Calculated properties

## Hf3Si5C8 [No. 81]
rSCAN results
hole eff. mass (directional harmonic avg.): 0.885 m_e

## InGaAl4N6 [No. 156]
PBEsol results
hole eff. mass (directional harmonic avg.): 0.760 m_e

## Ga3AlP3Sb [Pmm2]
rSCAN results
hole eff. mass (directional harmonic avg.): 0.222 m_e

## Hf3ZrSe8 [No. 12], under biaxial strain of -2% in the (100) plane
r²SCAN+rVV10 results
hole eff. mass (directional harmonic avg.): 0.256 m_e

## Y6ScGaN8 [P2/m]
PBE results
hole eff. mass (directional harmonic avg.): 0.380 m_e

## Mg2TiGeO6 [No. 146], (10-10) biaxial strain, ε∥ = -2.4%, ε⊥ = 0
PBE+U results
remark: doubtful
hole eff. mass (directional harmonic avg.): 1.706 m_e

## MgPb4S3Se2 [No. 8]
PBE results
hole eff. mass (directional harmonic avg.): 0.225 m_e

## Mg2ZnO3 [No. 164], -0.8% [1-100] uniaxial strain
LDA results
remark: doubtful
hole eff. mass (directional harmonic avg.): 1.174 m_e

## Sn3GeSi2N8 [No. 6], (010) biaxial strain, ε∥ = +1.6%, ε⊥ = 0
PBE results
remark: doubtful
hole eff. mass (directional harmonic avg.): 2.072 m_e

## SnSi6C7 [No. 160], -0.75% [0001] uniaxial strain
PBEsol+D3 results
hole eff. mass (directional harmonic avg.): 0.594 m_e

## Zn2Cd4SeTe5 [No. 25], under biaxial strain of +1.6% in the (010) plane
r2SCAN results
hole eff. mass (directional harmonic avg.): 0.219 m_e
strain energy Es: 3.603 meV per atom
mean biaxial stress (tension positive): 1.231 GPa

## KCrP2O7 [No. 5], with the lattice vectors of KCrAs2O7
PBE results
remark: doubtful
hole eff. mass (directional harmonic avg.): 5.433 m_e

## InGaAl2O6 [R3], at 7.5 GPa
WC results
hole eff. mass (directional harmonic avg.): 1.698 m_e

## rock salt magnesium telluride
BLYP+D3(BJ) results
hole eff. mass (directional harmonic avg.): 0.309 m_e
Voigt–Reuss–Hill shear modulus: 41.16 GPa
Young's modulus (Voigt–Reuss–Hill average): 99.07 GPa
VRH Poisson's ratio: 0.203
longitudinal wave velocity of the polycrystalline aggregate: 4.705 km s⁻¹
transverse elastic wave velocity in the polycrystal: 2.871 km s⁻¹

## CdPO3 [No. 146], +2.4% strain along [0001], no Poisson relaxation
PBEsol results
remark: doubtful
hole eff. mass (directional harmonic avg.): 5.519 m_e

## Ba3VMnO8 [No. 160]
LDA+U results
hole eff. mass (directional harmonic avg.): 3.457 m_e
largest atomic spin magnetic moment: 1.823 μ_B

## Pb3Ge2Te5 [No. 166], under biaxial strain of -1% in the (10-10) plane
PBEsol results
remark: doubtful
hole eff. mass (directional harmonic avg.): 0.073 m_e

## GeSi2 [No. 8], +1.5% strain along [001], no Poisson relaxation
PBE results
hole eff. mass (directional harmonic avg.): 0.169 m_e
strain energy Es: 2.193 meV per atom
uniaxial tensile stress (negative in compression): 2.159 GPa

## BeZn2S2Te [No. 44]
PBEsol results
hole eff. mass (directional harmonic avg.): 0.453 m_e

## Mg4GeBr4 [No. 215]
PBEsol results
hole eff. mass (directional harmonic avg.): 0.296 m_e

## RbMgBi [No. 129]
r2SCAN results
remark: doubtful
hole eff. mass (directional harmonic avg.): 0.447 m_e

## SnSi4C5 [No. 44]
PBE+D3(BJ) results
hole eff. mass (directional harmonic avg.): 0.576 m_e

## YScIn2N4 [No. 1]
PBE results
remark: doubtful
hole eff. mass (directional harmonic avg.): 0.685 m_e

## Hf2ZrTiO8 [P-42m]
PBEsol results
remark: doubtful
hole eff. mass (directional harmonic avg.): 2.281 m_e